Calculated properties

crystal; symmetry; case; method; remark; result
tetragonal (P42/nmc) ZrO2 with La on 6.25% of the cation sites and compensating vacancies on 1.56% of the O sites; -; clamped to the polar phase's (001) plane at -2% biaxial strain, in its own lowest orientation, one quasi-random Zr30La2O63 cell; r²SCAN+rVV10; -; "mass density 6.137 g/cc; effective frequency of the polar phonons 170 cm^-1"
amorphous In-Ga oxide (In:Ga = 1:2); -; "Ga atom (bonded to 4 O; 3.67 Å from the defect) at an O vacancy holding one H (charge -1; as H on metal; the missing O was bonded to 4 In; nearest metals In at 2.0 Å, In at 2.1 Å, In at 2.2 Å, In at 2.8 Å and Ga at 3.3 Å)"; r2SCAN meta-GGA; "not checked against measurements; a learned potential made the glass; metals trap two of the electrons, and in HSE06 such forms are almost never as stable as charge +1; without the cell's charged background, about 0.2 eV higher per unit of positive charge; with the core hole its sign may differ"; "initial-state contribution to the Ga 1s binding energy shift from the average over Ga atoms in the defect-free film -0.25 eV; defect-induced initial-state shift in the Ga 1s binding energy of the same atom -0.17 eV"
rhombohedral ZnInGaO4 (indium gallium zinc oxide); R3m; vanadium-on-In substitution, ordered model, charge +2, no free-carrier scattering, 1e20 defects/cm³; HSE06 (partly with r²SCAN force constants) + T-matrix and Boltzmann transport; "the same calculation in r2SCAN missed its lab check on dopants that give free carriers; the defect's scattering is probably a little low; the change in the bonds probably reaches beyond the atoms calculated; the real, disordered material conducts heat much less well"; "average phonon-defect relaxation rate 1/τ at 0.5 THz, force-constant change only 0.078 ns⁻¹; average phonon-defect relaxation rate 1/τ at 1 THz, force-constant change only 1.1 ns⁻¹; average phonon-defect relaxation rate 1/τ at 1.5 THz, force-constant change only 6.5 ns⁻¹; average phonon-defect relaxation rate 1/τ at 2 THz, force-constant change only 27 ns⁻¹; average phonon-defect relaxation rate 1/τ at 3 THz, force-constant change only 100 ns⁻¹; average phonon-defect relaxation rate 1/τ at 4 THz, force-constant change only 110 ns⁻¹"
amorphous InZnO_x (In/Zn = 5/1); -; "O atom (neighbours In at 2.14 Å (which has 6 O), In at 2.20 Å (5 O), In at 2.21 Å (6 O), In at 2.23 Å (6 O); 3.87 Å from the defect) at interstitial H (charge -1; as H on metal; nearest metals In at 1.9 Å, In at 2.0 Å, In at 2.7 Å, In at 2.9 Å and In at 3.4 Å)"; LAK ΔSCF on r²SCAN geometries; "not checked against measurements; a learned potential made the glass; usually not the lowest form at this charge; includes a lasting rearrangement of the glass; without the cell's charged background, about 0.2 eV higher per unit of positive charge"; ΔBE(O 1s) relative to the O mean in the defect-free film -0.06 eV
diamond cubic Si; Fd-3m; interstitial Fe next to interstitial H, charge +2, Cs symmetry; r2SCAN meta-GGA; further local modes may be missing; "average H–Si bond length (2 bonds of the defect H, 64-site supercell, single k-point) 1.590 Å; net μ_spin 3 Bohr magnetons"
t-HfO2 (101) slab in vacuum (P42/nmc, 6 cation layers); -; indexed on a 3.6 × 3.6 × 5.2 Å cell, bare, doped with 1 Ba for Hf and 1 O vacancy per 45 Å² cell, dopants in the middle layers; r²SCAN on r²SCAN+rVV10 geometries; "not checked against measurements; includes the doped film's leaving its phase"; "solution energy (taking up rock-salt BaO and giving off monoclinic HfO2) 0.000 eV per Ba; absolute value of the change in the vacuum potential jump on dopant incorporation 0.12 eV"
gas-phase dissociation MgEt2⁺ → MgEt + C2H5⁺; -; -; ωB97M-V//ωB97X-D3(BJ); not checked against measurements; dissociation energy D_0 2.80 eV
the reaction AlClI* → AlI* + Cl* on Al-terminated Al3Ti(110); -; -; r²SCAN+rVV10//rev-vdW-DF2; the same calculation in rev-vdW-DF2 missed its lab check; activation energy (Ea) relative to the adsorbed reactant state 0.45 eV